Simulation summary

Crystal & Case & Functional & Remark & Result \\
\hline
bare C54-TiSi2(001) & surface Si atom (bonded to 2 Si and 3 Ti, and to S of the adsorbate; 0.1 Å below the adsorbate-free surface's top heavy atom) beside reacted SF4 (split into S (on Si and Ti), 3 × F (on Ti) and F (on Si and Ti)), coverage 0.64 per nm² & RPBE ΔSCF on r2SCAN+rVV10 geometries & its lab check passed, but had no case like this; the thin slab distorts; the surface is metastable, as it has a lower form; other products may be lower & core-level Si 2p3/2 binding energy (from the Fermi level, calibrated to one measured line) 99.71 eV; core-level Si 2p3/2 binding-energy shift (relative to the substrate's own line) 0.63 eV \\
α-cristobalite SiO2(101) surface with 4.9 OCH3 groups per nm² & Si atom (in Cl3Si; bonded to 3 Cl, and to O of the surface) of reacted SiCl4 (split into Cl3Si (on O) and CH3Cl (with CH3 from the slab, with no bond to the surface)), adsorbed at an areal density of 0.61/nm² & PBEsol ΔSCF on r2SCAN+rVV10 geometries & its lab check passed, but had no case like this; other products may be lower & core-level Si 2p3/2 binding energy (from the vacuum level of the adsorbate-free surface, calibrated to one measured line) 108.36 eV; core-level Si 2p3/2 binding-energy shift (relative to the substrate's own line) 0.97 eV \\